Simulation summary

## O_i defect in amorphous In-Ga-Zn oxide, cation ratio In:Ga:Zn = 1:4:1, at a site where it rests at charge 0 as a peroxide ion, with O bonded to In at 2.17 Å, In at 2.23 Å, and O bonded to Ga at 1.93 Å, Ga at 2.02 Å
DD-PBE0 results
remark: a learned potential made the glass; not checked against measurements, and a related check on crystals missed; one site in one model
(0/2-) charge transition level below the CBM: 1.60 eV
(0/2-) charge transition level above the VBM: 2.41 eV

## Sc-doped zinc-blende GaN (58.3% of cations replaced), fully relaxed, single Sc<sub>28</sub>Ga<sub>20</sub>N<sub>48</sub> SQS
r²SCAN+rVV10 results
unit-cell edge length a: 4.709 angstrom